* Rh₅AuIn₄ [P4/mmm]: r²SCAN Rh 4d contribution to N(EF) in states per eV per Rh atom 0.57, Au 5d contribution to N(EF) in states per eV per Au atom 0.22, In 5s contribution to N(EF) in states per eV per In atom 0.010, In 5p contribution to N(EF) in states per eV per In atom 0.12
* TaNi₄Ag [F4̄3m]: r²SCAN Ta 5d contribution to N(EF) in states per eV per Ta atom 0.47, Ni 3d contribution to N(EF) in states per eV per Ni atom 0.68, Ag 4d contribution to N(EF) in states per eV per Ag atom 0.048
* Sc₂PtZn₂ [Cmmm]: r²SCAN Sc 3d contribution to N(EF) in states per eV per Sc atom 0.74, Pt 5d contribution to N(EF) in states per eV per Pt atom 0.26, Zn 3d contribution to N(EF) in states per eV per Zn atom 0.011
* AcMgPtZn₂ [Imm2]: r²SCAN Ac 6d contribution to N(EF) in states per eV per Ac atom 0.93, Ac 5f contribution to N(EF) in states per eV per Ac atom 0.20, Pt 5d contribution to N(EF) in states per eV per Pt atom 0.19, Zn 3d contribution to N(EF) in states per eV per Zn atom 0.008
* Fe₆NiIr [Cmmm]: r²SCAN Fe 3d contribution to N(EF) in states per eV per Fe atom 0.40, Ni 3d contribution to N(EF) in states per eV per Ni atom 0.73, Ir 5d contribution to N(EF) in states per eV per Ir atom 0.25
* Nb₄Al₂CN [P3̄m1]: r²SCAN Nb 4d contribution to N(EF) in states per eV per Nb atom 0.51, Al 3p contribution to N(EF) in states per eV per Al atom 0.053, C 2p contribution to N(EF) in states per eV per C atom 0.066, N 2p contribution to N(EF) in states per eV per N atom 0.052
* AlTa₄S₈ [F4̄3m]: r²SCAN Al 3p contribution to N(EF) in states per eV per Al atom 0.094, Ta 5d contribution to N(EF) in states per eV per Ta atom 1.11, S 3p contribution to N(EF) in states per eV per S atom 0.087
* SrLaIr₄ [F4̄3m]: r²SCAN Sr 4d contribution to N(EF) in states per eV per Sr atom 0.16, La 5d contribution to N(EF) in states per eV per La atom 0.28, La 4f contribution to N(EF) in states per eV per La atom 0.063, Ir 5d contribution to N(EF) in states per eV per Ir atom 1.38
* La₂PdCu₆Al₃ [P2/m]: r²SCAN La 5d contribution to N(EF) in states per eV per La atom 0.86, La 4f contribution to N(EF) in states per eV per La atom 0.084, Pd 4d contribution to N(EF) in states per eV per Pd atom 0.26, Cu 3d contribution to N(EF) in states per eV per Cu atom 0.12, Al 3p contribution to N(EF) in states per eV per Al atom 0.50
* Ti2Co2RhIrSi2 [P-4m2]: r²SCAN Ti 3d contribution to N(EF) in states per eV per Ti atom 0.061, Co 3d contribution to N(EF) in states per eV per Co atom 0.016, Rh 4d contribution to N(EF) in states per eV per Rh atom 0.037, Ir 5d contribution to N(EF) in states per eV per Ir atom 0.021, Si 3p contribution to N(EF) in states per eV per Si atom 0.012
* LaIn₆Bi [Cmmm]: r²SCAN La 5d contribution to N(EF) in states per eV per La atom 0.71, La 4f contribution to N(EF) in states per eV per La atom 0.14, In 5s contribution to N(EF) in states per eV per In atom 0.10, In 5p contribution to N(EF) in states per eV per In atom 0.34, Bi 6s contribution to N(EF) in states per eV per Bi atom 0.067, Bi 6p contribution to N(EF) in states per eV per Bi atom 0.37
* ScZrPdZn [P4mm]: r²SCAN Sc 3d contribution to N(EF) in states per eV per Sc atom 0.69, Zr 4d contribution to N(EF) in states per eV per Zr atom 1.07, Pd 4d contribution to N(EF) in states per eV per Pd atom 0.18, Zn 3d contribution to N(EF) in states per eV per Zn atom 0.009